At the r²SCAN level, an In atom (neighbours O at 2.10, 2.24, 2.26, 2.27, 2.31 and 2.35 Å; nearest metal Ga at 3.10 Å; 4.53 Å from the defect) at an O vacancy (charge +1; the missing O was bonded to 2 In and 1 Ga; nearest metals In at 2.0 Å, In at 2.1 Å, Ga at 2.8 Å, Zn at 3.7 Å and Ga at 3.8 Å) in amorphous oxide with a metal composition of In:Ga:Zn = 2:1:1 (remark: not checked against measurements; a learned potential made the glass; this method's Ga and In couplings were 30 to 70% too small in two measured radicals; the isotropic part lacks core polarization; this form is never the stable one in HSE06) shows an A_iso(¹¹⁵In) of 34.9 MHz, a principal hyperfine parameter A_ii of ¹¹⁵In (smallest in magnitude) of 34.4 MHz, a principal value of A(¹¹⁵In) with the second-largest magnitude of 34.7 MHz and a principal ¹¹⁵In hyperfine coupling constant of greatest magnitude of 35.5 MHz.
According to HSE06 on r²SCAN geometries, an In atom (neighbours O at 2.10, 2.12, 2.14, 2.17 and 2.23 Å; nearest metal Ga at 3.15 Å; 2.13 Å from the defect) at an O vacancy (charge +1; the missing O was bonded to 1 In and 2 Ga; nearest metals Ga at 1.7 Å, In at 2.1 Å, Ga at 2.3 Å, Ga at 3.2 Å and Ga at 3.7 Å) in amorphous In-Ga-Zn oxide (In:Ga:Zn = 2:3:1) (remark: not checked against measurements; a learned potential made the glass; this method's Ga and In couplings were 30 to 70% too small in two measured radicals; the isotropic part lacks core polarization; this form is never the stable one in HSE06) has an A_iso(¹¹⁵In) of 380 MHz, a principal hyperfine parameter A_ii of ¹¹⁵In (smallest in magnitude) of 355 MHz, a principal value of A(¹¹⁵In) with the second-largest magnitude of 357 MHz and a principal ¹¹⁵In hyperfine coupling constant of greatest magnitude of 428 MHz.
According to HSE06 on r²SCAN geometries, an In atom (neighbours O at 2.05, 2.14, 2.19 and 2.30 Å; nearest metal Zn at 3.01 Å; 2.12 Å from the defect) with the most spin in its sphere at an O vacancy (charge +1; the missing O was bonded to 4 In; nearest metals In at 2.1 Å, In at 2.2 Å, In at 2.5 Å, In at 2.6 Å and In at 3.6 Å) in amorphous oxide with a metal composition of In:Ga:Zn = 3:1:1 (remark: not checked against measurements; a learned potential made the glass; the structure isn't a minimum in HSE06; this method's Ga and In couplings were 30 to 70% too small in two measured radicals; the isotropic part lacks core polarization; this form is never the stable one in HSE06) has an A_iso(¹¹⁵In) of 2183 MHz, a principal hyperfine parameter A_ii of ¹¹⁵In (smallest in magnitude) of 2106 MHz, a principal value of A(¹¹⁵In) with the second-largest magnitude of 2108 MHz and a principal ¹¹⁵In hyperfine coupling constant of greatest magnitude of 2335 MHz.
According to HSE06 on r²SCAN geometries, an In atom (neighbours O at 2.09, 2.10 and 2.15 Å; H at 1.75 Å; nearest metal Ga at 3.05 Å; 1.75 Å from the defect) at an O vacancy holding one H (charge 0; as H on metal; the missing O was bonded to 2 In and 2 Zn; nearest metals In at 2.1 Å, Zn at 2.4 Å, In at 2.4 Å, Zn at 2.6 Å and Ga at 4.1 Å) in InGaZnO4 (amorphous, low density, 5.24 g/cm³) (remark: not checked against measurements; a learned potential made the glass; this method's Ga and In couplings were 30 to 70% too small in two measured radicals; the isotropic part lacks core polarization; this form is never the stable one in HSE06) has an A_iso(¹¹⁵In) of 847 MHz, a principal hyperfine parameter A_ii of ¹¹⁵In (smallest in magnitude) of 828 MHz, a principal value of A(¹¹⁵In) with the second-largest magnitude of 829 MHz and a principal ¹¹⁵In hyperfine coupling constant of greatest magnitude of 885 MHz.
According to r²SCAN, an In atom (neighbours O at 2.03, 2.17, 2.20 and 2.27 Å; nearest metal Zn at 2.78 Å; 1.98 Å from the defect) with the most spin in its sphere at an O vacancy (charge +1; the missing O was bonded to 1 In and 2 Zn; nearest metals Zn at 1.6 Å, In at 2.0 Å, Zn at 2.5 Å, Zn at 3.3 Å and Zn at 3.4 Å) in amorphous oxide with a metal composition of In:Ga:Zn = 2:1:3 (remark: not checked against measurements; a learned potential made the glass; the structure isn't a minimum in HSE06; it may ionize in a larger cell; this method's Ga and In couplings were 30 to 70% too small in two measured radicals; the isotropic part lacks core polarization; this form is never the stable one in HSE06) has an A_iso(¹¹⁵In) of 2243 MHz, a principal hyperfine parameter A_ii of ¹¹⁵In (smallest in magnitude) of 2181 MHz, a principal value of A(¹¹⁵In) with the second-largest magnitude of 2189 MHz and a principal ¹¹⁵In hyperfine coupling constant of greatest magnitude of 2359 MHz.
According to LAK on r²SCAN geometries, an In atom (neighbours O at 2.10, 2.12, 2.23, 2.23, 2.24, 2.40 and 2.60 Å; nearest metal Ga at 3.00 Å; 4.77 Å from the defect) at an O vacancy (charge +1; the missing O was bonded to 3 In and 1 Ga; nearest metals Ga at 2.1 Å, In at 2.1 Å, In at 2.3 Å, In at 2.5 Å and Ga at 3.3 Å) in a-In-Ga-O (cation ratio In:Ga = 1:1) (remark: not checked against measurements; a learned potential made the glass; the isotropic part lacks core polarization; this form is never the stable one in HSE06) has an A_iso(¹¹⁵In) of 104 MHz, a principal hyperfine parameter A_ii of ¹¹⁵In (smallest in magnitude) of 102 MHz, a principal value of A(¹¹⁵In) with the second-largest magnitude of 102 MHz and a principal ¹¹⁵In hyperfine coupling constant of greatest magnitude of 109 MHz.
At the LAK on r²SCAN geometries level, an In atom (neighbours O at 2.03, 2.11, 2.14, 2.20 and 2.36 Å; nearest metal Ga at 3.15 Å; 2.75 Å from the defect) at an O vacancy (charge +1; the missing O was bonded to 3 In; nearest metals In at 2.0 Å, In at 2.2 Å, In at 2.8 Å, Ga at 3.3 Å and Ga at 3.9 Å) in amorphous In-Ga-Zn oxide (In:Ga:Zn = 1:2:1) (remark: not checked against measurements; a learned potential made the glass; the isotropic part lacks core polarization; this form is never the stable one in HSE06) shows an A_iso(¹¹⁵In) of 90.0 MHz, a principal hyperfine parameter A_ii of ¹¹⁵In (smallest in magnitude) of 90.0 MHz, a principal value of A(¹¹⁵In) with the second-largest magnitude of 90.0 MHz and a principal ¹¹⁵In hyperfine coupling constant of greatest magnitude of 92.0 MHz.
At the r²SCAN level, an In atom (neighbours O at 2.05, 2.06 and 2.11 Å; nearest metal In at 3.09 Å; 2.18 Å from the defect) at an O vacancy (charge +1; the missing O was bonded to 4 In; nearest metals In at 2.1 Å, In at 2.2 Å, In at 2.3 Å, In at 2.7 Å and Ga at 3.6 Å) in a-In-Ga-O (cation ratio In:Ga = 2:1) (remark: not checked against measurements; a learned potential made the glass; this method's Ga and In couplings were 30 to 70% too small in two measured radicals; the isotropic part lacks core polarization; this form is never the stable one in HSE06) shows an A_iso(¹¹⁵In) of 1139 MHz, a principal hyperfine parameter A_ii of ¹¹⁵In (smallest in magnitude) of 1082 MHz, a principal value of A(¹¹⁵In) with the second-largest magnitude of 1089 MHz and a principal ¹¹⁵In hyperfine coupling constant of greatest magnitude of 1246 MHz.
According to LAK on r²SCAN geometries, an In atom (neighbours O at 2.03, 2.05, 2.10 and 2.12 Å; nearest metal In at 3.18 Å; 2.35 Å from the defect) at an O vacancy (charge +1; the missing O was bonded to 4 In; nearest metals In at 2.0 Å, In at 2.3 Å, In at 2.4 Å, In at 2.6 Å and In at 3.7 Å) in amorphous oxide with a metal composition of In:Ga:Zn = 5:1:3 (remark: not checked against measurements; a learned potential made the glass; it may ionize in a larger cell; the isotropic part lacks core polarization; this form is never the stable one in HSE06) has an A_iso(¹¹⁵In) of 102 MHz, a principal hyperfine parameter A_ii of ¹¹⁵In (smallest in magnitude) of 96.0 MHz, a principal value of A(¹¹⁵In) with the second-largest magnitude of 98.0 MHz and a principal ¹¹⁵In hyperfine coupling constant of greatest magnitude of 114 MHz.
At the LAK on r²SCAN geometries level, an In atom (neighbours O at 2.12, 2.13, 2.13, 2.15 and 2.16 Å; nearest metal Zn at 2.93 Å; 2.58 Å from the defect) at an O vacancy (charge +1; the missing O was bonded to 2 In and 2 Zn; nearest metals Zn at 2.1 Å, Zn at 2.2 Å, In at 2.3 Å, In at 2.6 Å and Zn at 3.3 Å) in a-In-Zn-O (cation ratio In:Zn = 1:2) (remark: not checked against measurements; a learned potential made the glass; it may ionize in a larger cell; the isotropic part lacks core polarization; this form is never the stable one in HSE06) shows an A_iso(¹¹⁵In) of 53.0 MHz, a principal hyperfine parameter A_ii of ¹¹⁵In (smallest in magnitude) of 51.1 MHz, a principal value of A(¹¹⁵In) with the second-largest magnitude of 51.7 MHz and a principal ¹¹⁵In hyperfine coupling constant of greatest magnitude of 56.2 MHz.
According to HSE06 on r²SCAN geometries, an In atom (neighbours O at 2.09, 2.10, 2.13, 2.15, 2.42 and 2.51 Å; nearest metal Ga at 3.09 Å; 2.32 Å from the defect) at an O vacancy (charge +1; the missing O was bonded to 2 In and 2 Ga; nearest metals In at 2.1 Å, Ga at 2.3 Å, In at 2.3 Å, Ga at 2.4 Å and In at 3.0 Å) in amorphous oxide with a metal composition of In:Ga:Zn = 3:2:1 (remark: not checked against measurements; a learned potential made the glass; it may ionize in a larger cell; this method's Ga and In couplings were 30 to 70% too small in two measured radicals; the isotropic part lacks core polarization; this form is never the stable one in HSE06) has an A_iso(¹¹⁵In) of 160 MHz, a principal hyperfine parameter A_ii of ¹¹⁵In (smallest in magnitude) of 159 MHz, a principal value of A(¹¹⁵In) with the second-largest magnitude of 160 MHz and a principal ¹¹⁵In hyperfine coupling constant of greatest magnitude of 162 MHz.
According to LAK on r²SCAN geometries, an In atom (neighbours O at 2.04, 2.08, 2.10, 2.18 and 2.19 Å; nearest metal Ga at 2.99 Å; 4.67 Å from the defect) at an O vacancy holding one H (charge 0; as H on metal; the missing O was bonded to 1 In and 2 Ga; nearest metals Ga at 1.8 Å, Ga at 2.0 Å, In at 2.1 Å, Ga at 3.6 Å and Ga at 3.6 Å) in a-In-Ga-O (cation ratio In:Ga = 1:5) (remark: not checked against measurements; a learned potential made the glass; it may ionize in a larger cell; the isotropic part lacks core polarization; this form is never the stable one in HSE06) has an A_iso(¹¹⁵In) of 171 MHz, a principal hyperfine parameter A_ii of ¹¹⁵In (smallest in magnitude) of 170 MHz, a principal value of A(¹¹⁵In) with the second-largest magnitude of 171 MHz and a principal ¹¹⁵In hyperfine coupling constant of greatest magnitude of 172 MHz.
According to LAK on r²SCAN geometries, the metal with the most spin at an O vacancy (charge +1) in a-In-Ga-O (cation ratio In:Ga = 1:2) (remark: not checked against measurements; a learned potential made the glass; the isotropic part lacks core polarization; such forms are almost never the stable ones; some sites may ionize in a larger cell) has an isotropic ¹¹⁵In hyperfine coupling (mean over 6 sites where that is In) of 3603 MHz, a lowest ¹¹⁵In Fermi contact hyperfine coupling over 6 sites where the metal in question is In of 1628 MHz, a ¹¹⁵In isotropic hyperfine constant A_iso (highest of the 6 sites at which that atom is In) of 6302 MHz, a scatter (1σ) of the isotropic ¹¹⁵In hyperfine coupling (over 6 sites where that is In) of 1849 MHz, an isotropic ⁶⁹Ga hyperfine coupling (mean over 19 sites where that is Ga) of 1944 MHz and an isotropic ⁶⁹Ga hyperfine coupling (lowest of 19 sites where that is Ga) of 977 MHz.
At the HSE06 on r²SCAN geometries level, an In atom (neighbours O at 2.05, 2.08, 2.14, 2.17 and 2.19 Å; nearest metal In at 3.36 Å; 5.17 Å from the defect) at an O vacancy (charge +1; the missing O was bonded to 1 In, 1 Ga and 2 Zn; nearest metals Ga at 1.8 Å, In at 2.0 Å, Zn at 2.6 Å, Zn at 2.8 Å and Zn at 2.9 Å) in amorphous oxide with a metal composition of In:Ga:Zn = 3:1:2 (remark: not checked against measurements; a learned potential made the glass; the structure isn't a minimum in HSE06; this method's Ga and In couplings were 30 to 70% too small in two measured radicals; the isotropic part lacks core polarization; this form is never the stable one in HSE06) shows an A_iso(¹¹⁵In) of 52.7 MHz, a principal hyperfine parameter A_ii of ¹¹⁵In (smallest in magnitude) of 50.0 MHz, a principal value of A(¹¹⁵In) with the second-largest magnitude of 50.3 MHz and a principal ¹¹⁵In hyperfine coupling constant of greatest magnitude of 57.9 MHz.
According to r²SCAN, the metal with the most spin at an O vacancy (charge +1) in amorphous In-Ga-Zn oxide (In:Ga:Zn = 5:1:6) (remark: not checked against measurements; a learned potential made the glass; this method's Ga and In couplings were 30 to 70% too small in two measured radicals; the isotropic part lacks core polarization; such forms are almost never the stable ones; most sites may ionize in a larger cell) has an isotropic ¹¹⁵In hyperfine coupling (mean over 10 sites where that is In) of 2689 MHz, a lowest ¹¹⁵In Fermi contact hyperfine coupling over 10 sites where the metal in question is In of 1313 MHz, a ¹¹⁵In isotropic hyperfine constant A_iso (highest of the 10 sites at which that atom is In) of 4551 MHz, a scatter (1σ) of the isotropic ¹¹⁵In hyperfine coupling (over 10 sites where that is In) of 1019 MHz, an isotropic ¹¹⁵In hyperfine coupling (mean over the 3 sites where it's bonded to 3 O) of 3703 MHz and an isotropic ¹¹⁵In hyperfine coupling (mean over the 6 sites where it's bonded to 4 O) of 2148 MHz.
At the HSE06 on r²SCAN geometries level, an In atom (neighbours O at 2.08, 2.08, 2.10, 2.14 and 2.22 Å; nearest metal Zn at 2.97 Å; 3.18 Å from the defect) at interstitial H (charge 0; as H on metal; nearest metals Zn at 1.7 Å, In at 2.4 Å, Zn at 3.0 Å, In at 3.2 Å and Zn at 3.2 Å) in amorphous oxide with a metal composition of In:Ga:Zn = 4:2:3 (remark: a learned potential made the glass; the structure isn't a minimum in HSE06; this method's Ga and In couplings were 30 to 70% too small in two measured radicals; the isotropic part lacks core polarization; this form is never the stable one in HSE06) shows an A_iso(¹¹⁵In) of -29.1 MHz, a principal hyperfine parameter A_ii of ¹¹⁵In (smallest in magnitude) of -28.6 MHz, a principal value of A(¹¹⁵In) with the second-largest magnitude of -29.1 MHz and a principal ¹¹⁵In hyperfine coupling constant of greatest magnitude of -29.7 MHz.
According to LAK on r²SCAN geometries, an In atom (neighbours O at 2.08, 2.09 and 2.10 Å; nearest metal Zn at 3.19 Å; 1.75 Å from the defect) with the most spin in its sphere at an O vacancy (charge +1; the missing O was bonded to 4 In; nearest metals In at 1.7 Å, In at 2.4 Å, In at 2.5 Å, In at 2.8 Å and Zn at 3.6 Å) in amorphous In-Zn oxide (In:Zn = 2:1) (remark: not checked against measurements; a learned potential made the glass; it may ionize in a larger cell; the isotropic part lacks core polarization; this form is never the stable one in HSE06) has an A_iso(¹¹⁵In) of 3988 MHz, a principal hyperfine parameter A_ii of ¹¹⁵In (smallest in magnitude) of 3897 MHz, a principal value of A(¹¹⁵In) with the second-largest magnitude of 3901 MHz and a principal ¹¹⁵In hyperfine coupling constant of greatest magnitude of 4168 MHz.
According to HSE06 on r²SCAN geometries, an In atom (neighbours O at 2.10, 2.11, 2.18, 2.22 and 2.34 Å; nearest metal Zn at 3.01 Å; 6.63 Å from the defect) at an O vacancy (charge +1; the missing O was bonded to 2 In and 2 Zn; nearest metals Zn at 2.0 Å, In at 2.3 Å, Zn at 2.5 Å, In at 2.9 Å and Zn at 3.3 Å) in a-In-Zn-O (cation ratio In:Zn = 1:5) (remark: not checked against measurements; a learned potential made the glass; it may ionize in a larger cell; this method's Ga and In couplings were 30 to 70% too small in two measured radicals; the isotropic part lacks core polarization; this form is never the stable one in HSE06) has an A_iso(¹¹⁵In) of 86.0 MHz, a principal hyperfine parameter A_ii of ¹¹⁵In (smallest in magnitude) of 86.0 MHz, a principal value of A(¹¹⁵In) with the second-largest magnitude of 86.0 MHz and a principal ¹¹⁵In hyperfine coupling constant of greatest magnitude of 87.0 MHz.
At the r²SCAN level, an In atom (neighbours O at 2.06, 2.09, 2.11, 2.11 and 2.29 Å; nearest metal Zn at 3.10 Å; 2.42 Å from the defect) at an O vacancy (charge +1; the missing O was bonded to 3 In; nearest metals In at 2.2 Å, In at 2.2 Å, In at 2.4 Å, Zn at 3.2 Å and Zn at 3.4 Å) in a-In-Zn-O (cation ratio In:Zn = 1:1) (remark: not checked against measurements; a learned potential made the glass; it may ionize in a larger cell; this method's Ga and In couplings were 30 to 70% too small in two measured radicals; the isotropic part lacks core polarization; this form is never the stable one in HSE06) shows an A_iso(¹¹⁵In) of 156 MHz, a principal hyperfine parameter A_ii of ¹¹⁵In (smallest in magnitude) of 150 MHz, a principal value of A(¹¹⁵In) with the second-largest magnitude of 151 MHz and a principal ¹¹⁵In hyperfine coupling constant of greatest magnitude of 167 MHz.
According to r²SCAN, an In atom (neighbours O at 2.01, 2.19, 2.19, 2.20 and 2.47 Å; H at 1.95 Å; nearest metal Zn at 2.96 Å; 1.95 Å from the defect) at an O vacancy holding two H (charge +1; as two H on metals; the missing O was bonded to 4 In and 1 Zn; nearest metals Zn at 1.9 Å, In at 2.4 Å, In at 2.6 Å, In at 2.8 Å and In at 2.8 Å) in a-In-Zn-O (cation ratio In:Zn = 5:1) (remark: a learned potential made the glass; the structure isn't a minimum in HSE06; this method's Ga and In couplings were 30 to 70% too small in two measured radicals; the isotropic part lacks core polarization; this form is never the stable one in HSE06) has an A_iso(¹¹⁵In) of 264 MHz, a principal hyperfine parameter A_ii of ¹¹⁵In (smallest in magnitude) of 241 MHz, a principal value of A(¹¹⁵In) with the second-largest magnitude of 244 MHz and a principal ¹¹⁵In hyperfine coupling constant of greatest magnitude of 308 MHz.
At the r²SCAN level, an In atom (neighbours O at 2.11, 2.15, 2.16, 2.16 and 2.26 Å; nearest metal Zn at 3.06 Å; 4.22 Å from the defect) at interstitial H (charge 0; as H on metal; nearest metals Zn at 1.8 Å, Zn at 1.8 Å, Zn at 2.4 Å, Zn at 3.0 Å and Zn at 3.1 Å) in a-In-Zn-O (cation ratio In:Zn = 1:3) (remark: a learned potential made the glass; the structure isn't a minimum in HSE06; this method's Ga and In couplings were 30 to 70% too small in two measured radicals; the isotropic part lacks core polarization; this form is never the stable one in HSE06) shows an A_iso(¹¹⁵In) of -52.1 MHz, a principal hyperfine parameter A_ii of ¹¹⁵In (smallest in magnitude) of -49.2 MHz, a principal value of A(¹¹⁵In) with the second-largest magnitude of -53.2 MHz and a principal ¹¹⁵In hyperfine coupling constant of greatest magnitude of -53.8 MHz.
According to HSE06 on r²SCAN geometries, an In atom (neighbours O at 2.05, 2.12, 2.14 and 2.32 Å; nearest metal Zn at 3.21 Å; 1.99 Å from the defect) with the most spin in its sphere at an O vacancy (charge +1; the missing O was bonded to 3 In and 1 Zn; nearest metals In at 2.0 Å, In at 2.3 Å, Zn at 2.4 Å, In at 2.4 Å and Zn at 3.2 Å) in amorphous oxide with a metal composition of In:Ga:Zn = 4:1:1 (remark: not checked against measurements; a learned potential made the glass; it may ionize in a larger cell; this method's Ga and In couplings were 30 to 70% too small in two measured radicals; the isotropic part lacks core polarization; this form is never the stable one in HSE06) has an A_iso(¹¹⁵In) of 2907 MHz, a principal hyperfine parameter A_ii of ¹¹⁵In (smallest in magnitude) of 2827 MHz, a principal value of A(¹¹⁵In) with the second-largest magnitude of 2830 MHz and a principal ¹¹⁵In hyperfine coupling constant of greatest magnitude of 3065 MHz.
At the r²SCAN level, an In atom (neighbours O at 1.98, 2.07, 2.11 and 2.11 Å; nearest metal Zn at 3.07 Å; 2.64 Å from the defect) at an O vacancy (charge +1; the missing O was bonded to 1 In, 1 Ga and 2 Zn; nearest metals Ga at 1.6 Å, Zn at 1.8 Å, In at 2.6 Å, Zn at 2.8 Å and Ga at 3.4 Å) in amorphous oxide with a metal composition of In:Ga:Zn = 1:3:2 (remark: not checked against measurements; a learned potential made the glass; this method's Ga and In couplings were 30 to 70% too small in two measured radicals; the isotropic part lacks core polarization; this form is never the stable one in HSE06) shows an A_iso(¹¹⁵In) of -32.8 MHz, a principal hyperfine parameter A_ii of ¹¹⁵In (smallest in magnitude) of -31.4 MHz, a principal value of A(¹¹⁵In) with the second-largest magnitude of -33.2 MHz and a principal ¹¹⁵In hyperfine coupling constant of greatest magnitude of -33.9 MHz.
At the r²SCAN level, an In atom (neighbours O at 2.07, 2.16, 2.17, 2.26 and 2.26 Å; nearest metal Ga at 2.91 Å; 3.69 Å from the defect) at an O vacancy holding one H (charge 0; as H on metal; the missing O was bonded to 1 In and 2 Zn; nearest metals Zn at 1.8 Å, Zn at 2.2 Å, Zn at 2.8 Å, In at 3.0 Å and Zn at 3.3 Å) in amorphous oxide with a metal composition of In:Ga:Zn = 1:1:2 (remark: not checked against measurements; a learned potential made the glass; it may ionize in a larger cell; this method's Ga and In couplings were 30 to 70% too small in two measured radicals; the isotropic part lacks core polarization; this form is never the stable one in HSE06) shows an A_iso(¹¹⁵In) of 1017 MHz, a principal hyperfine parameter A_ii of ¹¹⁵In (smallest in magnitude) of 984 MHz, a principal value of A(¹¹⁵In) with the second-largest magnitude of 986 MHz and a principal ¹¹⁵In hyperfine coupling constant of greatest magnitude of 1081 MHz.